Q: What does r2SCAN give for CsMnN2 in Cmce?
A: The nearest-neighbour bond length d(Mn–N) is 1.74 Å and the nearest-neighbour bond length d(Cs–N) is 3.04 Å.